DFT results

crystal  space group  functional  remark  highest optical phonon frequency at Γ [1/cm]
MnRuGe (manganese ruthenium germanide)  P6_3/mmc, no. 194  r²SCAN  doubtful; without LO-TO splitting  285